- monoclinic Zn3Ir2 [C2/m, no. 12]: DFT (r2SCAN) Ir 5d orbital occupancy per atom 8.4, centre of gravity of the occupied Ir 5d states with respect to the Fermi energy -2.86 eV, Zn 3d orbital occupancy per atom 10, centre of gravity of the occupied Zn 3d states with respect to the Fermi energy -7.48 eV